First-principles data

With PBEsol, we obtain for Li<sub>3</sub>P (trilithium phosphide) in P6/mmm an orientationally averaged effective hole mass (harmonic average) of 0.663 mₑ and a highest Γ-point phonon frequency of the simulation cell of 543.0 cm-1.
With r2SCAN, we obtain for GaAl<sub>4</sub>As<sub>5</sub> in Cm an orientationally averaged effective hole mass (harmonic average) of 0.235 mₑ.
With optB88-vdW, we obtain for VAsO<sub>5</sub> (vanadium(V) oxide arsenate) in Pmn2<sub>1</sub> (remark: doubtful) an orientationally averaged effective hole mass (harmonic average) of 3.889 mₑ.
With LDA, we obtain for Nb<sub>3</sub>TaLi<sub>4</sub>O<sub>12</sub> in R3 an orientationally averaged effective hole mass (harmonic average) of 2.181 mₑ.
Calculations on PtPdRb<sub>4</sub>C<sub>4</sub> in C2/m with LDA (remark: doubtful) yield an orientationally averaged effective hole mass (harmonic average) of 0.525 mₑ.
Calculations on TiGeSi<sub>2</sub>O<sub>8</sub> in C2 with r²SCAN+D3(BJ)-ATM yield an orientationally averaged effective hole mass (harmonic average) of 2.580 mₑ.
Calculations on SnZnSe2 in R3m with PBE+D3(BJ) yield an orientationally averaged effective hole mass (harmonic average) of 0.278 mₑ.
With LDA, we obtain for Al<sub>3</sub>In<sub>2</sub>P<sub>2</sub>As<sub>3</sub> in R3m an orientationally averaged effective hole mass (harmonic average) of 0.216 mₑ.
Calculations on YScAl2O6 in R3 with r²SCAN+rVV10 (remark: doubtful) yield an orientationally averaged effective hole mass (harmonic average) of 1.316 mₑ.
Calculations on HfSnSi2O8 in Cm with PBE yield an orientationally averaged effective hole mass (harmonic average) of 4.146 mₑ and a highest Γ-point phonon frequency of the simulation cell of 816.2 cm-1.
With r²SCAN+D3(BJ), we obtain for Hf<sub>2</sub>SSe<sub>3</sub> in P-3m1 an orientationally averaged effective hole mass (harmonic average) of 0.286 mₑ.
With PBE+D4, we obtain for GaCuAsCl in Cc (remark: doubtful: the gap is so narrow that the bands may be inverted) an orientationally averaged effective hole mass (harmonic average) of 0.262 mₑ.